elementary step CH3C(O)CHCCH2* + O* → CH3C(O)CHCCH* + OH* on Mo(321)
functional: r²SCAN+rVV10//rev-vdW-DF2
remark: not checked against measurements
energy of reaction with all species adsorbed separately: -0.14 eV

the reaction Al(CH3)2* + RuCl2(CO)3* → Al(CH3)2Cl* + RuCl(CO)3* on Ru(0001)
functional: rev-vdW-DF2
remark: this method puts whole depositions too far uphill
energy of reaction with all species adsorbed separately: -0.41 eV